Simulation summary

HSE06 predicts that monoclinic NH₄LuCl₄ (C2/c) has a calculated band gap of 6.3 eV.

HSE06 predicts that monoclinic C₁₆H₈N₆ (P2₁/c) has a calculated band gap of 3.0 eV.

r²SCAN predicts that Ba7Al3N2 (P2/m) has a calculated band gap of 0.0 eV.

HSE06 gives LiNbO3-type zinc tin trioxide a calculated band gap of 3.1 eV. As measured, it has a band gap of 3.4 eV.

r²SCAN gives tetragonal Zr₅TiZn₄ (P4/mmm) a calculated band gap of 0.0 eV.

HSE06 predicts that monoclinic NiSbSe₄ (P2/m) has a calculated band gap of 0.0 eV.

HSE06 gives La2MgAlO6 (R-3) a calculated band gap of 0.0 eV.

HSE06 predicts that orthorhombic Na₂MnCl₄ (Cmmm) has a calculated band gap of 5.2 eV.

r²SCAN predicts that monoclinic Ba₅CaAg₄ (C2/m) has a calculated band gap of 0.0 eV.

HSE06 gives monoclinic La₂CuSiN (P2₁/m) a calculated band gap of 0.0 eV.

r²SCAN predicts that FrHgF5 (Imma) has a calculated band gap of 0.0 eV.

HSE06 predicts that RbPt2Se3 (R-3m) has a calculated band gap of 1.7 eV.

HSE06 gives monoclinic Rb₂Na₂CmO₄ (C2/m) a calculated band gap of 1.6 eV.

HSE06 gives tetragonal Ba₄UTi₃O₁₂ (I4/mmm) a calculated band gap of 1.2 eV.

HSE06 gives tetragonal Cs₄HfTe₄ (I4̄2m) a calculated band gap of 3.1 eV.

r²SCAN predicts that rhombohedral Na₄LiPa₃S₈ (R3̄m) has a calculated band gap of 0.0 eV.